First-principles data

- the gas-phase reaction Si(vinyl)(OMe)3 → SiH(OMe)3 + C2H2: ωB97M(2)//PBE0-D3(BJ) (remark: not checked against measurements) reaction enthalpy at 298 K 182.9 kJ/mol
- SiO2 on Si(110), Si dangling bond (backed by three Si, a centre of the Pb family) near the interface, 0.9 Å into the Si from interface 2, Fermi level at the VBM of Si, against H2 molecules: hybrid DFT (HSE06) (remark: one site in one model; not checked against measurements) formation energy from the H-passivated site (charge +1) 0.88 eV, formation energy from the H-passivated site (charge 0) 1.03 eV, formation energy from the H-passivated site (charge -1) 2.16 eV
- H-covered GaN(0001), reaction GaCl(g) + H* → GaHCl* (insertion in a surface bond) at a surface Ga atom, H on three top atoms in four, 1.05 nm² cell: r²SCAN+rVV10 (remark: not checked against measurements) activation barrier (from the adsorbed state) 1.88 eV, transition-state energy (relative to the separated reactants) 0.03 eV, reverse barrier 1.90 eV
- Si0.5Ge0.5(100)-2×1 capped with one F per dimer atom, etch step H(g) → H (on the site's own Si), with the surface's Ge-Si parted (the first reaction of H• near the Si-Ge dimer bond of (*Ge)2(*GeF)SiF), one Si at the site coordinated before the step to F at 1.59 Å and Ge at 2.38, 2.39 and 2.46 Å, 1.22 nm² simulation cell: rev-vdW-DF2//r²SCAN+rVV10 (remark: not checked against measurements; its electronic state is in doubt; one random arrangement of the alloy) reaction energy (from the separated reactants to the product) -1.52 eV
- reaction SnCl2Br2(g) → SnClBr2(g) + Cl(g): ωB97M-V//ωB97X-D3(BJ) (remark: not checked against measurements) bond dissociation energy at 0 K 3.51 eV
- monoclinic MoAs2 (C2/m, #12), r²SCAN geometry, b < c < a setting: r²SCAN + SOC mean Fermi velocity 4.24 ×10⁵ m/s
- Si3N4 with an overlayer of SiO2, Si dangling bond (backed by three N) (charge +1; 6.4 Å into the amorphous Si3N4 from the interface; nearest its centre are Si at 0.0 Å, N at 1.7 Å and N at 1.7 Å) in a stack: PBEsol on HSE06 geometries (remark: atoms' shifts narrowly missed their lab check; one small model of the interface) initial-state Si 2p binding-energy shift caused by the defect (one atom 2.8 Å from the defect's centre, the higher in value of 2 sorts there) 0.62 eV, initial-state Si 2p binding-energy shift caused by the defect (mean over 2 atoms 2.9 Å from the defect's centre, the lower in value of 2 sorts there) 0.53 eV, initial-state Si 2p binding-energy shift caused by the defect (one atom 2.9 Å from the defect's centre, the higher in value of 2 sorts there) 0.63 eV, initial-state N 1s binding-energy shift caused by the defect (one atom 3.0 Å from the defect's centre) 0.59 eV, initial-state Si 2p binding-energy shift caused by the defect (one atom 3.1 Å from the defect's centre) 1.01 eV, initial-state Si 2p binding-energy shift caused by the defect (one atom 3.3 Å from the defect's centre) 0.96 eV
- cubic TiN (Fm-3m, #225), step edge parallel to [011] between (100) terraces, single-height unreconstructed steps separated by 13.4 Å terraces on (9 -1 1), edge termination ranked second in stability by PBEsol at the centre of the chemical potential window, lowest coordination number 3 on Ti, 0.5 N atoms missing per period with respect to bulk and terraces: DFT (PBEsol) (remark: such dipoles came out smaller than the few measured ones) step dipole moment per period (positive if it lowers the work function) -0.189 D
- isolated slab with 5 metal-atom layers built from bulk ferroelectric Pca21 HfO2 in the (111) orientation, polar axis ∥ c, 1×2 cell (90 Å²), OH⁻ adsorption on the (+) face and H⁺ adsorption on the (−) face, 1 each per cell: r²SCAN+rVV10 (remark: not checked against measurements) mean cation Bader charge in cation layer 1 (counted from the polarization's positive face) 2.64 e, mean cation Bader charge in cation layer 2 (counted from the polarization's positive face) 2.66 e, mean cation Bader charge in cation layer 3 (counted from the polarization's positive face) 2.67 e, mean cation Bader charge in cation layer 4 (counted from the polarization's positive face) 2.67 e, mean cation Bader charge in cation layer 5 (counted from the polarization's positive face) 2.64 e
- low-density amorphous structure of InGaZnO4 at 5.53 grams per cubic centimetre, Ga atom (neighbours O at 1.81, 1.81 and 1.87 Å; H at 1.66 Å; nearest metal Zn at 3.03 Å; 1.66 Å from the defect) at an O vacancy holding one H (charge +1; as H on metal; the missing O was bonded to 2 In and 1 Ga; nearest metals Ga at 2.0 Å, In at 2.1 Å, In at 2.7 Å, Ga at 3.0 Å and Zn at 3.3 Å): LAK on r²SCAN geometries (remark: such values missed their lab check; a learned potential made the glass) quadrupole coupling C_Q of ⁷¹Ga 16.4 MHz, field-gradient asymmetry η 0.64
- step in which adsorbed AlH(CH3)2Cl and adsorbed NiCl react to give adsorbed Al(CH3)2Cl and adsorbed NiHCl on Al/Ni-terminated NiAl(110): RPBE//rev-vdW-DF2 (remark: only an estimate, as no saddle converged) activation barrier from the separately adsorbed reactants 0.35 eV
- pristine Ru(0001), methoxo(methyl)bis(methylcyclopentadienyl)hafnium adsorbed on a full inhibitor layer of (dimethylamino)trimethylsilane (bound by SiMe3(NMe2) → SiC5H14N* + ½ H2; 1.9 per nm²), less one molecule per cell,, 1.57 nm² surface unit cell, gas-phase pressure of 10 Pa: transition-state theory on r²SCAN+rVV10 (remark: not checked against measurements; with estimated vibrations) log10 of the equilibrium fractional coverage by the intact molecule, ignoring reactions (250 °C) -2.4
- the gas-phase reaction Ir(EtCp)(CO)2 → Ir(CO)2 + EtCp: r²SCAN-D4//PBE0-D3(BJ) (remark: not checked against measurements; spin-orbit coupling is treated only roughly) reaction enthalpy at 298 K 381.6 kJ/mol
- amorphous In-Ga-Zn oxide (In:Ga:Zn = 1:2:1), In atom (bonded to 5 O at 2.06 to 2.26 Å), defect-free, quenched sample 2: r²SCAN with semicore states (remark: such values missed their lab check, which had only other elements; a learned potential made the glass) quadrupole coupling C_Q of ¹¹⁵In -241 MHz
- amorphous Ga-Zn oxide (Ga:Zn = 5:1), Ga atom (neighbours O at 1.82, 1.83, 1.84 and 1.87 Å; nearest metal Ga at 3.08 Å; 4.81 Å from the defect) at an O vacancy (charge +1; the missing O was bonded to 2 Ga and 1 Zn; nearest metals Ga at 1.8 Å, Zn at 2.0 Å, Ga at 2.7 Å, Ga at 3.2 Å and Ga at 3.7 Å): DFT (r2SCAN) (remark: a learned potential made the glass; this form is never the stable one in HSE06) net s spin on the atom (in its PAW sphere) 0.003 electrons, net p spin on the atom (in its PAW sphere) 0.002 electrons, net d spin on the atom (in its PAW sphere) 0.001 electrons
- α-quartz SiO2, hydrogen interstitial neighboring a substitutional boron impurity at the silicon site, charge 0, atom: B with 3 O at 1.37 to 1.38 Å, part of the defect: HSE06 ΔSCF on r²SCAN geometries (remark: such values missed their lab check, which had only other elements) core-level B 1s binding-energy shift (relative to B on Si's site at charge -1) 1.61 eV
- F interstitial at the Σ5 (310)[001] symmetric tilt grain boundary in CsCl-type RuAl, energetically preferred site, 0.84 nm² of boundary area per solute atom: DFT (r2SCAN) shortest F-Al distance from the solute 1.72 Å, Bader charge of the F solute -1.02 e, Voronoi volume of the F solute 12.5 Å³
- isolated neutral Cu–Ir diatomic system, energies in the center-of-mass system, collision at zero impact parameter, lowest state found: scalar-relativistic Hartree-Fock (remark: not checked against measurements) distance of closest approach (at 300 eV) 0.871 Å, distance of closest approach (at 1000 eV) 0.656 Å, distance of closest approach (at 3000 eV) 0.4823 Å
- anatase TiO2, (100) film at -2% biaxial strain, space group Imma, the ideal anatase cell's axes: PBEsol on r²SCAN+rVV10 geometries (remark: this method missed its lab check) optical permittivity along a 6.66, optical permittivity along b 7.06, optical permittivity along c 6.20
- CH3NH* dissociation into CH3* and NH* on the Al/Ir-terminated IrAl(110) surface: harmonic transition-state theory on r²SCAN+rVV10//rev-vdW-DF2 (remark: the same calculation in rev-vdW-DF2 missed its lab check on barriers; a lower path, on which other bonds change too, may exist) log10 of the forward rate constant in s⁻¹ (200 °C) -7.0, log10 of the forward rate constant in s⁻¹ (300 °C) -3.3, log10 of the forward rate constant in s⁻¹ (400 °C) -0.7, log10 of the backward rate constant in s⁻¹ (300 °C, per site at unit coverages) -6.5
- amorphous oxide with a metal composition of In:Ga:Zn = 3:1:2, Zn atom (bonded to 4 O; 3.19 Å from the defect) at interstitial H (charge -1; as a hydroxyl; nearest metals Zn at 2.3 Å, Ga at 2.4 Å, Zn at 2.7 Å, In at 2.8 Å and Ga at 2.8 Å): DFT (r2SCAN) (remark: such values missed their lab check; a learned potential made the glass; it may ionize in a larger cell; metals trap two of the electrons, and in HSE06 such forms are almost never as stable as charge +1; includes a lasting rearrangement of the glass; the sign means little, as η is near 1) quadrupole coupling C_Q of ⁶⁷Zn 20.6 MHz, field-gradient asymmetry η 0.98
- reaction Ni(O)H(g) → NiO(g) + H(g): PBE0-D3(BJ)//ωB97X-D3(BJ) (remark: not checked against measurements; a ground state's spin is unsure) bond dissociation energy at 0 K 2.10 eV
- orthorhombic NbNiTe5 (Cmcm, #63), r2SCAN-relaxed structure, a < b < c: LAK (remark: without dispersion, so weakly bound layers or chains may lie too far apart) mean Fermi velocity 6.68 ×10⁵ m/s
- the gas-phase ion-pair formation e⁻ + HfCl4(py) → HfCl4⁻ + pyridine⁺ + e⁻, py: pyridine: ωB97M-V//ωB97X-D3(BJ) (remark: not checked against measurements) thermochemical threshold energy at 0 K 8.97 eV